monoclinic HfTi$_{2}$Fe$_{3}$IrRh$_{2}$Ga$_{3}$ (Cm) | LDA | density of states N(E) averaged over approximately E$_{F}$ ± 0.4 eV 0.331 states/eV per atom